Simulation summary

At the PBEsol level, the (11-20) surface plane of barium yttrium platinum phosphide (BaYPt2P2) [P-3m1, trigonal] (6.2 Å film) shows a surface formation energy of 1.2 J/m2.
At the PBEsol level, intermetallic Ag2Cu7 [C2/m, monoclinic] shows a volume of 13 Å^3/atom.
At the r2SCAN level, Pb3SnTeSSe2 [C2/m] shows an enthalpy of formation of -0.5 eV per atom.
According to HSEsol, the (0001) surface of La2Pd6B [R-3m] (15.4 Å film) (remark: doubtful: it includes the strain energy of another functional's geometry) has a surface formation energy of 1.0 J/m2.
At the optB88-vdW level, Sc7Y7Te2Se12 [R3, rhombohedral] (far pair) (remark: doubtful: it includes the strain energy of another functional's geometry) shows an E(pair) − E(isolated defects) of -0.057 eV.
At the PBEsol level, the (110) surface of NbCoNiAl [F-43m] (4.2 Å film) shows a magnetization M of 0.1 μB per atom.
According to HSE12s, a film with its surfaces parallel to the (110) planes of molybdenum manganese arsenide (MoMnAs) (about 8 Å thick (on the ordered crystal's own axes), with Ti for the outermost Mn) has a computed band gap of 0.0 eV.
At the HSE06 level, the (001) surface plane of K2NiF4-type dicalcium silicate [I4/mmm, tetragonal] (5.8 Å film) shows a computed band gap of 4.0 eV.
According to HSEsol, Fe6Mn3Si2Ge [Immm, orthorhombic] (remark: doubtful: the cell isn't fully relaxed) has a computed band gap of 0.0 eV.
At the r2SCAN level, the (010) surface plane of Zn3CdS3Te [Cm, monoclinic] (9.9 Å film) shows a conduction band minimum below the vacuum level of 3.5 eV.
According to PBEsol, a neutral P vacancy in LaCo2SiP [I4mm] (25-atom cell, from the pure elements) has an energy of formation of 4.2 eV.
At the r²SCAN+D4 level, the (10-11) surface plane of intermetallic Ag3Cu2 [R-3m, rhombohedral] (12.0 Å film) shows a surface formation energy of 1.3 J/m2.
At the PBEsol level, a neutral Si monovacancy (site 1 of 2) in ZnCaSi2N4 [I-4, tetragonal] (40-atom cell, from the pure elements) shows an energy of formation of 9.0 eV.
According to HISS, chalcopyrite AgGaS2 [I-42d] has a computed largest energy gap near the Fermi level of 2.788 eV and a computed energy gap between occupied and unoccupied states of 2.788 eV. In the lab, it shows a band gap of 2.55 eV (chalcopyrite).
At the r2SCAN level, intermetallic NbW2Al [Immm, orthorhombic] shows a volume of 16 Å^3/atom.
At the PBEsol level, La3Cu4Al4 [I-42m] shows a DOS within ~0.4 eV of EF of 0.584 states/eV per atom.
At the SevenNet-l3i5 (machine-learned potential) level, Tl2LaAcTeSe3 [Pm, monoclinic] shows a Hill-averaged shear modulus GH of 12.50 GPa, a Hill Young's modulus EH of 32.38 GPa, a Γ-point frequency of the computational cell's topmost phonon branch of 128.8 cm-1, an E_mix (ref. AcLaTl2Se4 and AcLaTl2Te4, both P2/m) of -1.686 meV per atom, a ν_VRH of 0.295 and a longitudinal sound speed in the polycrystalline material of 2.554 km/s.
According to HSE06, the (100) surface of SrCuGaN [P4/nmm] (7.5 Å film) (remark: doubtful) has a DOS within ~0.2 eV of EF of 0.199 states/eV per atom.
According to PBE0-1/3, AlGaPAs [Pmm2, orthorhombic] has a computed largest energy gap near the Fermi level of 3.000 eV and a computed energy gap between occupied and unoccupied states of 3.000 eV.
At the WC level, the (110) surface plane of intermetallic Ir3InAl2 [P4/mmm, tetragonal] (6.3 Å film) (remark: doubtful: it includes the strain energy of another functional's geometry) shows a surface formation energy of 2.1 J/m2.
At the HSE06 level, Ti at the Hf position in intermetallic HfCuAl2 [P4/mmm, tetragonal] (1 in 8) shows an energy of substitution of 0.1 eV.
At the PET-OMat-S (machine-learned potential) level, FeSi-type AlPt shows a Hill-averaged shear modulus GH of 73.89 GPa, a Hill Young's modulus EH of 195.4 GPa, an elastic modulus C11 of 286.5 GPa, an elastic modulus C12 of 131.2 GPa, an elastic modulus C44 of 71.51 GPa and a ν_VRH of 0.322.
According to PBEsol, neutral Ru on the Al site (site 1 of 2) in intermetallic TiRu5Al4 [P4/mmm, tetragonal] (40-atom cell, from the pure elements) (remark: doubtful) has an energy of formation of 2.1 eV.
According to r²SCAN+rVV10, the (10-10) surface plane of lead selenide (PbSe) [P6_3/mmc, hexagonal] (14.6 Å film) has a surface formation energy of 0.4 J/m2.
At the r2SCAN level, As at the S position (site 2 of 2) in Cu2B2S3Se [C2, monoclinic] (1 in 12) shows a computed largest energy gap near the Fermi level of 1.436 eV and a computed energy gap between occupied and unoccupied states of 0.099 eV.
According to PBEsol+DMFT, sodium chromium fluoride (NaCrF6) [Fm-3m, cubic] has a maximum PM-phase persistent d-shell moment of 0.983 Bohr magnetons and a largest instantaneous d-shell magnetic moment of 1.651 Bohr magnetons.
According to r²SCAN+SOC, intermetallic TaPd [P4/mmm, tetragonal] has a DOS within ~0.2 eV of EF of 0.744 states/eV per atom and a ⟨vF⟩ of 5.352 10⁵ m/s.
At the HSE06 level, the (001) surface of Sc6Ru5Co [Immm] (6.7 Å film) shows a DOS within ~0.2 eV of EF of 0.710 states/eV per atom.
At the PBEsol level, Ag at the Zn position in barium zinc phosphide (Ba3Zn2P4) [C2/m, monoclinic] (1 in 8) shows an energy of substitution of 0.6 eV.
At the HSE06 level, S at the N position (next to 3 Hf and 3 Sc) in scandium hafnium tantalum nitride (Sc4Hf3TaN8) [R-3m, rhombohedral] (1 in 16) shows an energy of substitution of 2.8 eV.
At the r2SCAN level, a neutral Mn monovacancy in intermetallic Mn2Au9Ag [P4/mmm, tetragonal] (24-atom cell) (remark: not the ground state) shows an average outward displacement of the defect's nearest neighbors of -0.023 Å and a maximum change in position of a host atom of 0.058 Å.
At the rVV10 level, Sc at the Zr position in zirconium titanium telluride (ZrTiTe4) [P2/m, monoclinic] (1 in 4) shows a DOS within ~0.4 eV of EF of 0.415 states/eV per atom.